First-principles data

| Compound | Symmetry | Method | Result |
|---|---|---|---|
| NbCsB2O6 | No. 8 | r2SCAN meta-GGA | mass density 3.83 g/cm³; energy relative to competing phases -11 meV/atom; cohesion energy 6.37 eV per atom |
| CdBaLi4 | No. 164 | r2SCAN meta-GGA | mass density 2.66 g/cm³; energy relative to competing phases 32 meV/atom; cohesion energy 1.66 eV per atom; total DOS at the Fermi energy 0.66 per eV per atom |
| RhTi3H | No. 131 | r2SCAN+rVV10 | ω_max(Γ) without LO-TO splitting 1541 1/cm; lowest optic-mode frequency ω_opt,min 132 1/cm; in-phase vibration frequency of H and its periodic replicas 1341 1/cm |
| AgCsF6 | No. 148 | DD-r2SCANH with spin-orbit coupling | calculated energy band gap 5.7 eV |